PBEsol run on Ag1 Hf1 Pd2(110) (P4/mmm), 7.2 Å slab finished: workfunction = 4.50 eV
PBEsol run on Al1 Au1(0001) (P6₃/mcm), 4.8 Å slab (remark: doubtful) finished: workfunction = 4.70 eV
AM05 run on ZrRhPdAl (I-4m2), (100) surface, 4.1 Å film finished: workfunction = 3.18 eV
PBEsol run on Al2 Ge1 Mn1, film, in (001) orientation,, ≈8-Å-thick layer, indices in the ordered crystal's lattice basis finished: workfunction = 3.75 eV
optPBE-vdW run on Ca1 Pd2 Sc2(100) (P4/mbm), 11.7 Å slab finished: workfunction = 3.74 eV
r²SCAN+rVV10 run on Ni2 Pd1 Sn4(110) (C2/m), 11.6 Å slab finished: workfunction = 4.59 eV
r²SCAN+D3(BJ) run on Pt1 Te6 V2, v_Te× center (next to 1 Pt and 2 V) in a sheet, 27-site supercell finished: workfunction = 4.88 eV
LDA run on Po1 Ti1(10-10) (P6₃/mmc), 12.9 Å slab finished: workfunction = 3.91 eV
HISS run on Sc7 Y3(010) (C2/m), 7.0 Å slab finished: workfunction = 2.70 eV
HSE06 run on C1 Ga6 Hf10(10-11) (P-31m), 8.7 Å slab finished: workfunction = 3.55 eV
r²SCAN run on Ag3 Mg4 Rh2(10-10) (P-3m1), 3.8 Å slab (remark: doubtful) finished: workfunction = 3.56 eV
r²SCAN run on Au1 Bi1 In1 Ni3(11-20) (P3m1), 6.6 Å slab finished: workfunction = 4.47 eV
r²SCAN+rVV10 run on Co4 Ga1 Mn3(100) (I4/mmm), 4.0 Å slab finished: workfunction = 4.25 eV
r²SCAN+SOC run on Al1 In2 La6(10-10) (P-62m), 21.9 Å slab finished: workfunction = 2.69 eV
WC run on Au6 Ge1 Sr1(11-20) (R-3m), 10.3 Å slab finished: workfunction = 4.46 eV
r²SCAN+SOC run on Nb1 Ti1(110) (I4/mmm), 14.7 Å slab finished: workfunction = 3.43 eV
r²SCAN+SOC run on PdGaF6 (P-1), (010) surface, 11.2 Å film finished: workfunction = 9.08 eV
PBEsol run on Hf5 Rh4 Ru1(110) (P4/mmm), 7.0 Å slab finished: workfunction = 4.22 eV
r²SCAN run on Sc2RuIr (Fm-3m), (110) surface, 9.0 Å film finished: workfunction = 4.16 eV
r²SCAN run on Ba1 Ge2 In4(001) (P4₂/mnm), 8.9 Å slab finished: workfunction = 3.77 eV
PBEsol run on Mn1 Ru2 Ta3, film, in (110) orientation,, approximately 9 Å thick, with Fe on the outermost Mn sites finished: workfunction = 4.67 eV
PBEsol run on Ag5 Pt2, film, in (100) orientation,, ~9 Å thick ({310} of the parent cubic lattice) finished: workfunction = 5.07 eV
r²SCAN+rVV10 run on As2 Hf1 Ni1(001) (Pnma), 13.0 Å slab finished: workfunction = 4.88 eV
PBEsol run on Ga1 O1 Sc3(10-10) (P6₃/mmc), 21.0 Å slab finished: workfunction = 3.97 eV
r²SCAN run on Al2 Hf1 Pd3(10-10) (P-3m1), 7.7 Å slab finished: workfunction = 3.66 eV
SCAN+rVV10 run on In1 Mg2 Rh3(110) (P4/mmm), 8.9 Å slab finished: workfunction = 4.50 eV
BLYP run on Lu1 P1 Pt1(11-20) (P-6m2), 10.1 Å slab finished: workfunction = 3.75 eV
r²SCAN+SOC run on Ir1 P1 Zr1(100) (Pnma), 9.7 Å slab finished: workfunction = 4.55 eV
r²SCAN run on Mg1 Rh1 Y1(10-10) (P-62m), 18.8 Å slab finished: workfunction = 2.98 eV
PBEsol run on Au2Cu8Si (C2/m), (100) surface, 12.7 Å film finished: workfunction = 4.76 eV
optB88-vdW run on Ca1 Ga2 Pt1, film, in (010) orientation,, roughly 10 angstroms thick finished: workfunction = 3.14 eV
r²SCAN run on Co1 Ge1 Ti1(100) (Pnma), 6.1 Å slab finished: workfunction = 3.18 eV